DFT results

isolated Pd⁰–Ir⁰ atom pair, lowest electronic state found, relative to the separate atoms; scalar-relativistic Hartree-Fock (remark: not checked against measurements; lacks spin-orbit coupling, which matters here); interaction energy (1.1 Å apart): 157.7 eV; interaction energy (1.2 Å apart): 99.41 eV; interaction energy (1.3 Å apart): 63.87 eV; interaction energy (1.4 Å apart): 40.90 eV; interaction energy (1.5 Å apart): 26.15 eV; interaction energy (1.6 Å apart): 16.96 eV
4-atom molybdenum nucleus on the clean NiAl(110) surface, unreacted with the surface; r2SCAN+rVV10 (remark: this method missed its lab check); energy of the heaped or upright form less the flat-lying form: 1.77 eV
dried a-SiO$_2$ with strained, exposed Si sites and 1.4 free OH/nm², reaction O-H* + AsH3 → O-AsH2* + H2, 1.45 nm² cell, gas at 10 Pa; transition-state theory on HSE06-D3(BJ)//r2SCAN+rVV10 (remark: r2SCAN+rVV10 missed its lab check on sticking probabilities; one patch of a glass that a learned potential made; the slab has a lower form; with estimated vibrations); log10 of the rate constant of the reaction from the adsorbed state in s⁻¹ (250 °C): -12.8
Rh in Fm-3m, Al on Rh's site; PBEsol (remark: this method missed its lab check); change in formation energy at a hydrostatic volume change of -1.5%: -2 meV; change in formation energy at a hydrostatic volume change of +1.5%: -2 meV; change in formation energy at -2% biaxial strain in the (111) plane: -24 meV; change in formation energy at +2% biaxial strain in the (111) plane: -22 meV; change in formation energy at -1% strain under uniaxial stress along [100]: -3 meV; change in formation energy at +1% strain under uniaxial stress along [100]: -3 meV
GaSb-I, In$_\text{Ga}$, neutral, 1e20 defects/cm³; PBEsol (partly with r2SCAN force constants) + T-matrix and Boltzmann transport (remark: the same calculation in r2SCAN missed its lab check; the host's gap nearly or wholly closes in this functional); lattice thermal conductivity at 200 K: 31.3 W/(m K); lattice thermal conductivity at 400 K: 15.8 W/(m K); lattice thermal conductivity at 600 K: 10.1 W/(m K)
gas-phase dissociative ionization e⁻ + SiEt3Cl → SiEt2Cl⁺ + C2H5 + 2 e⁻; ωB97M-V//ωB97X-D3(BJ) (remark: not checked against measurements); thermochemical threshold energy at 0 K: 10.26 eV
4H-SiC in P63mc, Se on C's site, 4H polytype, hexagonal (h) C site, charge +2, no free-carrier scattering, 1e20 defects/cm³, averaged over directions; PBEsol (partly with r2SCAN force constants) + T-matrix and Boltzmann transport (remark: the same calculation in r2SCAN missed its lab check on dopants that give free carriers; the defect's scattering is probably a little low); lattice thermal conductivity at 200 K: 269 W/(m K); lattice thermal conductivity at 400 K: 123 W/(m K); lattice thermal conductivity at 600 K: 84.9 W/(m K)
gas-phase ion-pair process e⁻ + AlH$_2$(OH) → AlH$_2$⁺ + OH⁻ + e⁻; PBE0-D3(BJ)//ωB97X-D3(BJ) (remark: not checked against measurements); thermochemical threshold energy at 0 K: 10.93 eV
isolated Li⁰–Mo⁰ atom pair, lowest electronic state found, classical scattering by the repulsive part of the potential, by centre-of-mass energy; scalar-relativistic LDA (remark: not checked against measurements); momentum-transfer cross section (at 100 eV): 1.94 Å²; momentum-transfer cross section (at 300 eV): 1.01 Å²; momentum-transfer cross section (at 1000 eV): 0.439 Å²; momentum-transfer cross section (at 3000 eV): 0.166 Å²
argutite (GeO$_2$), Cu$_\text{Ge}$, in its lowest form at each charge; DD-r2SCAN (remark: the supercell may bias an open shell's anisotropy; not checked against measurements); slope of the formation energy with tensile biaxial strain in the (001) plane (charge -2, Fermi level at the valence band top): -182 meV/%; slope of the formation energy with tensile strain under uniaxial stress along [100] (charge -2, Fermi level at the valence band top): -48 meV/%
2H-Se$_2$W, P$_\text{W}$; DD-RSH-CAM (remark: a charge may not be stable; this method missed its lab check); highest stable charge: 1 e; lowest stable charge: -1 e
Mo(110) with adsorbed SiHBr$_2$; rev-vdW-DF2 (remark: this method missed its lab check; some starts fell apart, so it may be short-lived); formation energy (against HBr(g), SiH4(g) and H2(g)): -3.57 eV
gas-phase reaction AlMe2(OEt) → AlMe(OEt) + Me; ωB97M(2)//PBE0-D3(BJ) (remark: not checked against measurements); bond dissociation enthalpy at 298 K: 350.3 kJ/mol
gaseous BEt, name: ethylboron; r2SCAN-D4//ωB97X-D3(BJ) (remark: not checked against measurements); adiabatic ionization energy (the cation is rearranged): 7.98 eV
gaseous AsH2(SiH3), name: (silyl)arsine; CCSD(T)//ωB97X-D3(BJ) (remark: not checked against measurements); vertical ionization energy: 9.76 eV; adiabatic ionization energy: 8.89 eV
gaseous PI2, name: phosphorus diiodide; ωB97M-V//ωB97X-D3(BJ); change in the cation's energy on relaxing from the neutral's geometry: -0.09 eV; change in the anion's energy on relaxing from the neutral's geometry: -0.16 eV